Calculations on an O atom (bonded to 2 In and 1 Ga at 1.83 to 2.18 Å) in amorphous InGaZnO4 (defect-free, quenched sample 6) with HSE06 on r2SCAN geometries (remark: such values missed their lab check; a learned potential made the glass) yield an electric quadrupole coupling constant C_Q of the O-17 nucleus of 5.69 MHz.